DFT results

With r²SCAN+rVV10, we obtain for single Mg atom on freestanding pristine graphene (where it lands) a Bader charge of Mg of 0.06 e, a Hirshfeld spin moment of Mg of 0.00 μB, a net magnetic moment (spin) of 0 μB and a nearest-neighbor Mg–C distance of 3.88 Å. With r²SCAN on r²SCAN+rVV10 geometries, we obtain for a surface Mg atom (bonded to 5 O; 2.2 Å below the adsorbate-free surface's top heavy atom) beside intact adsorbed SiCl4 on bare MgO(100) surface (coverage 0.71 per nm²) (remark: a bond of the surface opens) a Bader charge on Mg in the ground state of 1.66 e and a QTAIM charge of Mg in the presence of the core hole, including the hole's charge of 2.26 e. With DFT (r2SCAN), we obtain for an extra magnesium atom in organosilicate glass (SiCOH) with one methyl group per three Si (charge +2, mean over cells) (remark: the glass is a bond-switching model) a Mg Bader charge, initial configuration of migration of 1.79 e, a net spin moment at the initial site of the migration path of 0 μB, a nearest-neighbor distance of Mg in the initial state of migration of 2.09 Å and a strain energy of the amorphous host at the initial state of the hop of 2.15 eV.